{"formula": "tetragonal CuTiZr(110) surface", "sg": "I4mm", "xc": "r²SCAN", "work function [eV]": 3.88}